[PBEsol with spin–orbit coupling] VW2Mo (F-43m): resistivity at 300 K = 4.7 μΩ cm
[PBEsol] MnCu4Sn (F-43m): resistivity at 300 K = 18.0 μΩ cm
[r2SCAN] BaIn2 (Imma): resistivity at 300 K = 45.0 μΩ cm
[r2SCAN] Ti2Ir3In2 (R-3m): resistivity at 300 K = 19.0 μΩ cm
[r2SCAN] Nb4AuIn (Cmmm): resistivity at 300 K = 20.0 μΩ cm
[r2SCAN] YAlSi (Cmcm): resistivity at 300 K = 16.0 μΩ cm
[r2SCAN] DyCdGa (P-62m): resistivity at 300 K = 44.0 μΩ cm
[r2SCAN] Ti6O (P-31c): resistivity at 300 K = 95.0 μΩ cm